We ran r2SCAN on Mg2Zr3Au3 in P63/mcm and found that its bulk modulus is 110 GPa.